Computed values

Within r2SCAN with semicore states, an In atom (bonded to 6 O at 2.07 to 2.64 Å) in amorphous InGaZnO_x (In/Ga/Zn molar ratio 3/1/1) (undefected host, quenched structure no. 8) (remark: such values missed their lab check, which had only other elements; a learned potential made the glass) is found to have an indium-115 quadrupolar coupling C_Q of 241 MHz.